Computed values

single Ru adatom at a square-microfaceted A step of Ru(0001) whose edge has Ge in every third site | RPBE (remark: the same calculation in r2SCAN+rVV10 missed its lab check on metal adatoms; functionals disagree on its spin; the added element's arrangement is assumed) | ΔE_ads at the bottom of the step, from the free atom (negative for exothermic adsorption): -5.646 eV
single Cu adatom at a close-packed step of fcc Co(100) | RPBE (remark: the same calculation in r2SCAN+rVV10 missed its lab check on metal adatoms) | ΔE_ads at the bottom of the step, from the free atom (negative for exothermic adsorption): -3.047 eV
Cu adatom at a close-packed step on Cu(100) with Ni at alternate step-edge sites | r2SCAN+rVV10 (remark: this method missed its lab check on metal adatoms; the added element's arrangement is assumed) | ΔE_ads at the bottom of the step, from the free atom (negative for exothermic adsorption): -3.944 eV
lone Mo adatom at a square-microfaceted A step on Ir(111) | RPBE (remark: the same calculation in r2SCAN+rVV10 missed its lab check on metal adatoms) | ΔE_ads at the bottom of the step, from the free atom (negative for exothermic adsorption): -6.001 eV
a single Al adatom at a B step (with a triangular microfacet), with Si in every second site of its edge, of Al(111) | RPBE (remark: the same calculation in r2SCAN+rVV10 missed its lab check on metal adatoms; the added element's arrangement is assumed) | ΔE_ads at the bottom of the step, from the free atom (negative for exothermic adsorption): -2.917 eV